First-principles data

Crystal; Symmetry; System; Functional; Remark; Result
HfZr4Au; P4/mmm; -; DFT (PBEsol); -; "density of electronic states g(E) within roughly 0.2 eV on either side of the Fermi level 1.056 states/eV per atom; arithmetic mean of the Voigt and Reuss shear moduli 40.19 GPa; Young's modulus (Voigt–Reuss–Hill average) 107.7 GPa; elastic modulus C11 168.8 GPa; elastic modulus C12 58.76 GPa; elastic modulus C13 102.5 GPa"
C2 Ti1 V1; P3m1, #156; in the unit cell of TiSiC₂; DFT (PBEsol); -; "density of electronic states g(E) within roughly 0.2 eV on either side of the Fermi level 0.549 states/eV per atom; mean carrier speed at the Fermi energy 3.192 10⁵ m/s"
In1 Ta1; P2₁3, #198; -; DFT (PBEsol); -; density of electronic states g(E) within roughly 0.2 eV on either side of the Fermi level 0.861 states/eV per atom
Ag1 Mg3 Zn2; P4/mmm, #123; -; HSE12+SOC; doubtful: the k-mesh, or the interpolation on it, may be too coarse; density of electronic states g(E) within roughly 0.2 eV on either side of the Fermi level 0.202 states/eV per atom
Bi1 In1 Ti6; P-6m2, #187; -; r2SCAN+SOC; -; density of electronic states g(E) within roughly 0.2 eV on either side of the Fermi level 1.120 states/eV per atom
Cd1 Sn1 Te4 Zn2; C2/m, #12; -; AM05; -; density of electronic states g(E) within roughly 0.2 eV on either side of the Fermi level 0.172 states/eV per atom
SrCuZnGa; R3m; -; HISS; -; "density of electronic states g(E) within roughly 0.2 eV on either side of the Fermi level 0.489 states/eV per atom; mean carrier speed at the Fermi energy 5.635 10⁵ m/s"
La1 Si6 Y2; R-3m, #166; -; WC; -; density of electronic states g(E) within roughly 0.2 eV on either side of the Fermi level 0.628 states/eV per atom
Ge4 Nb1 Ti1; F222, #22; -; r2SCAN+SOC; -; density of electronic states g(E) within roughly 0.2 eV on either side of the Fermi level 0.333 states/eV per atom
Nb2 Pd1 Te6; C2/m, #12; -; r2SCAN+rVV10; -; density of electronic states g(E) within roughly 0.2 eV on either side of the Fermi level 0.274 states/eV per atom
Sc3Se2S; Immm; -; HSE12s; -; density of electronic states g(E) within roughly 0.2 eV on either side of the Fermi level 0.401 states/eV per atom
C1 Ge1 V2; R-3m, #166; -; SG4; -; "density of electronic states g(E) within roughly 0.2 eV on either side of the Fermi level 0.929 states/eV per atom; mean carrier speed at the Fermi energy 3.278 10⁵ m/s"
O1 Zr2; P-3m1, #164; -; r2SCAN meta-GGA; -; "density of electronic states g(E) within roughly 0.2 eV on either side of the Fermi level 0.296 states/eV per atom; mean carrier speed at the Fermi energy 5.626 10⁵ m/s"
Au1 V1; P4/nmm, #129; -; r2SCAN+SOC; -; "density of electronic states g(E) within roughly 0.2 eV on either side of the Fermi level 0.616 states/eV per atom; largest atomic spin magnetic moment 0.815 Bohr magnetons; maximum absolute m_orb over all atomic sites 0.002 Bohr magnetons"
Ag1 Cu4 Li5; Cmmm, #65; -1.5% strain applied along the [100] axis; HSE12; -; "density of electronic states g(E) within roughly 0.2 eV on either side of the Fermi level 0.246 states/eV per atom; strain energy 0.710 meV atom⁻¹; uniaxial stress (+ tensile, − compressive) -1.078 GPa"
In1 Rh2 Ti1; Fm-3m, #225; in the unit cell of MgRh₂In; DFT (PBEsol); -; "density of electronic states g(E) within roughly 0.2 eV on either side of the Fermi level 0.937 states/eV per atom; mean carrier speed at the Fermi energy 2.469 10⁵ m/s"
Al2 As1 In2 N3; Pmm2, #25; -; DFT-LDA; -; density of electronic states g(E) within roughly 0.2 eV on either side of the Fermi level 0.117 states/eV per atom
Zr6In2N; Fm-3m; on the lattice of Ti6In2N; HSE06 hybrid DFT; -; density of electronic states g(E) within roughly 0.2 eV on either side of the Fermi level 0.810 states/eV per atom
Cd4 S3 Se1; I4/mmm, #139; -2% strain applied along the [100] axis; DFT (PBEsol); -; "density of electronic states g(E) within roughly 0.2 eV on either side of the Fermi level 0.133 states/eV per atom; strain energy 3.029 meV atom⁻¹; uniaxial stress (+ tensile, − compressive) -2.458 GPa"
Al6 Co1 Si2; P-62m, #189; -; DFT (PBEsol); -; "density of electronic states g(E) within roughly 0.2 eV on either side of the Fermi level 0.224 states/eV per atom; arithmetic mean of the Voigt and Reuss shear moduli 71.95 GPa; Young's modulus (Voigt–Reuss–Hill average) 175.9 GPa; elastic modulus C11 220.3 GPa; elastic modulus C12 69.47 GPa; elastic modulus C13 47.47 GPa"
Ga4 N1 P2 Sb1; P3m1, #156; +1% strain applied along the [1-100] axis; HSE06 hybrid DFT; -; "density of electronic states g(E) within roughly 0.2 eV on either side of the Fermi level 0.077 states/eV per atom; strain energy 0.468 meV atom⁻¹; uniaxial stress (+ tensile, − compressive) 0.786 GPa"
Ir3 Ru1; Pm-3m, #221; -; r2SCAN meta-GGA; -; "density of electronic states g(E) within roughly 0.2 eV on either side of the Fermi level 0.895 states/eV per atom; ħω_p (directional average) 10.12 eV; product of resistivity and electron mean free path, averaged over directions 3.998 10⁻¹⁶ Ω m²"
LaYAg2; P4/mmm; -; r2SCAN+SOC; -; "density of electronic states g(E) within roughly 0.2 eV on either side of the Fermi level 0.779 states/eV per atom; mean carrier speed at the Fermi energy 4.447 10⁵ m/s"
Nb1 Ti1 Zn1; Imm2, #44; in the unit cell of TiNbAl; HSE06 hybrid DFT; -; "density of electronic states g(E) within roughly 0.2 eV on either side of the Fermi level 0.415 states/eV per atom; mean carrier speed at the Fermi energy 4.359 10⁵ m/s"